Crystal & Space group & Method & Result \\
\hline
calcium pernitride & I4/mmm & DFT-PBEsol & phonon-limited resistivity at 300 K along the best direction 10.25 μΩ cm; ratio of the highest to the lowest resistivity by direction 1.92; phonon-limited resistivity at 77 K by Ziman's formula 1.41 μΩ cm; rise of the phonon-limited resistivity with temperature at 300 K 0.41 % per K; Drude lifetime of the electrons at 300 K 10.1 fs; plasma energy in PBEsol 5.68 eV \\
MgNi$_{3}$B$_{2}$ & P6$_{2}$22 & r2SCAN, quasi-harmonic to first order & mean linear thermal expansion at 300 K by r2SCAN 9.3 10⁻⁶/K; mean linear thermal expansion from 300 to 1000 K by r2SCAN 11.0 10⁻⁶/K; mean Grüneisen parameter at 300 K by r2SCAN 1.66; thermal pressure coefficient at 300 K by r2SCAN 5.61 MPa/K \\
K2Tl2SiTe4 & C2/c & r2SCAN+rVV10 & density 5.00 g/cm³; cohesive energy 2.98 eV/atom \\
TlCrGeS4 & P2/m & DFT-r2SCAN & mean electron mass 0.48 electron masses \\